Simulation summary

[the study of a defect (r2SCAN, against HSE06's band edges)] tetragonal BaO12Sr3Ti4 (I4mm), Na at an interstitial site: mid-gap defect formation energy in the most favourable chemical-potential limit = 1.36 eV, midgap interstitial formation energy E_form relative to the elemental phase = 1.36 eV
[r2SCAN meta-GGA] trigonal C3Nb2Zr (P-3m1), (01-12) surface: surface energy γ = 1.60 J m-2
[HSE06 hybrid DFT] orthorhombic MgZrMo3O12 (zirconium magnesium molybdate) (Pna21): net spin moment = 0.00 Bohr magnetons per atom
[r2SCAN meta-GGA] rhombohedral Al2CNOSc (R-3m): calculated smallest direct gap = 0.92 eV
[DD-RSH-CAM with spin-orbit coupling] tetragonal MgGeP2 (magnesium germanium phosphide) (I-42d): calculated VBM–CBM gap = 2.23 eV; vs expt.: MgGeP2 (sphalerite, F-43m): band gap = 2.0 eV
[r2SCAN meta-GGA] tetragonal C3Hf4N (I4/mmm): incompressibility = 256 GPa
[r2SCAN meta-GGA] tetragonal Mo2O6Ta (P42/mnm): shear modulus = 96 GPa, modulus of elasticity in tension = 253 GPa
[HSE06 hybrid DFT] monoclinic Hg2Se3Zn (Cc): calculated VBM–CBM gap = 0.57 eV
[r2SCAN+rVV10] CsSbSe2 (P21/c): shear modulus = 9 GPa, modulus of elasticity in tension = 23 GPa
[HSE06 hybrid DFT] monoclinic Cu2GeHgS2Te2 (C2): calculated VBM–CBM gap = 0.64 eV
[r2SCAN meta-GGA] tetragonal AuRbSn3 (I4mm): crystal density = 7.31 g cm⁻³, energy above the convex hull of competing phases = -3 meV/atom, atomization energy per atom = 3.05 eV atom⁻¹, electronic DOS g(E_F) = 0.41 per eV per atom
[r2SCAN+rVV10] orthorhombic Be2CdTe3 (Fdd2): electron DOS mass = 0.66 mₑ, m*_DOS,h = 0.83 mₑ, closest approach in energy of the next band to the lowest conduction band in the vicinity of the CBM = 0.16 eV, smallest principal value of the conduction-band effective mass tensor = 0.28 mₑ, m*_e along the heaviest axis = 2.39 mₑ, magnitude of the exchange splitting of the conduction band edge = 0.00 eV
[r2SCAN meta-GGA] tetragonal Al9Nb3Ti4 (P4/mmm): cell volume per atom = 16.2 A^3/atom
[r2SCAN meta-GGA] BaSr4O5 (C2/m): surface oxygen vacancy formation energy = 5.69 eV
[r2SCAN meta-GGA] tetragonal FeHf15Ir16La8 (P-4m2): cell volume per atom = 22.2 A^3/atom
[r2SCAN meta-GGA] tetragonal Hf3Ir (I-42m), B at an interstitial site: B–host binding energy for a single guest atom = 0.05 eV, volume change on inserting one B atom = 10.9 Å³, Δμ_tot of the cell upon incorporation of a single B atom = -1.13 Bohr magnetons
[r2SCAN meta-GGA] tetragonal Ga2SnTe (I-42d), temperature: 300, doping: 20: n-type N_v*K* at room temperature and a carrier density of 10²⁰ cm⁻³ = 7.5, n-type power factor anisotropy at room temperature (best-axis peak over worst-axis value at the same doping) = 1.1, Fermi surface complexity factor at room temperature for a hole concentration of 10²⁰ cm⁻³ = 1.7, ratio of the maximum p-type power factor along the best axis to the worst-axis power factor at the same carrier concentration and 300 K = 1.1
[r2SCAN+U] monoclinic InO9V3 (C2/c): cell volume per atom = 16.7 A^3/atom
[r2SCAN meta-GGA] LuMoO4 (P-1): incompressibility = 104 GPa
[r2SCAN meta-GGA] tetragonal In2Mg6Sr (P4/mmm): cell volume per atom = 25.8 A^3/atom
[r2SCAN with spin-orbit coupling, by independent particles and with the shift to HSE06's gap, where absorption reaches 1 per μm] Pb7ZnTi8O24 (Pm-3m), gap: HSE06, wavelength: 589, thickness: 500 (remark: by direct transitions alone, 0.65 eV above the indirect gap): photon energy at α = 1 × 10⁴ cm⁻¹ including spin-orbit coupling (SOC) = 2.99 eV
[r2SCAN+U] monoclinic MoO5Ta (C2/c): calculated smallest direct gap = 1.31 eV
[r2SCAN+rVV10] orthorhombic BiInSe3 (Ama2), (010) surface: ionization potential (semilocal DFT) = 6.06 eV, electron affinity χ from a semilocal functional = 4.58 eV
[r2SCAN meta-GGA] MgAg6Zn6 (Immm): cell volume per atom = 16.2 A^3/atom